DFT results

La3B2N4 (011) (Immm), outermost layer a half layer of La, subsurface N
functional: DFT (r2SCAN)
γ_surf: 1.34 J m⁻²

molybdenite (moly disulfide) (P63/mmc), (Ta_{Mo} + Cl_{S}) complex
functional: hybrid DFT (HSE06)
transition level ε(0/-) measured from the VBM: 1.37 eV
transition level ε(0/-) measured down from the CBM: 0.07 eV

Mg0.75Zn0.25SiN2 (Pna21), random alloy
functional: DFT (r2SCAN)
cell volume per atom: 10.5 Å^3/atom

Gd2Ru2O7 (Fd-3m), (100) surface, ending in half a plane of Gd2Ru2 over O, from the bulk band edges
functional: hybrid DFT (HSE06)
electron affinity: 2.72 eV

ScSbAs (50% As) (Fm-3m), random alloy
functional: r2SCAN+rVV10
mean first-shell distance R for Sc–Sb pairs: 2.89 Å
mean first-shell distance R for Sc–As pairs: 2.78 Å

Sc4Mg3Hf (001) (P4/mmm), outermost layer Sc, subsurface Hf and, on the other side, outermost layer Mg, subsurface Sc, Mg and Sc
functional: DFT (r2SCAN)
average surface energy: 0.99 J m⁻²
average isotropic surface stress (positive = tensile): 0.5 N/m

Pr2BiO2 (103) (I4/mmm), outermost layer O, subsurface Pr2Bi
functional: DFT (r2SCAN)
γ_surf: 0.77 J m⁻²

Si, Zr migration by the interstitial mechanism, diamond-cubic, charge 0, unpaired electrons: 2
functional: hybrid DFT (HSE06)
remark: At the lowest form or the saddle a carrier is only weakly bound, and spreads over much of the supercell
three-dimensional diffusion barrier: 2.42 eV

TiGeTe6 (C2/m), H_{i}
functional: DD-RSH-CAM
remark: further charges may be stable
transition level ε(+/-) measured from the VBM: 0.43 eV
transition level ε(+/-) measured down from the CBM: 0.10 eV

palmierite-type Ba3Nb2O8 (R-3m), (01-15) surface, ending in O over 2 O, from the bulk band edges
functional: hybrid DFT (HSE06)
electron affinity: 1.06 eV

c-diindium trioxide, (V_{O} + Hf_{In}) complex
functional: DFT (r2SCAN)
transition level ε(3+/2+) measured from the VBM: 1.48 eV
transition level ε(2+/+) measured from the VBM: 1.60 eV

AgPtTeO6 (C2/c), (001) surface, ending in half a plane of Ag over 3 O
functional: DFT (r2SCAN)
γ_surf: 0.53 J m⁻²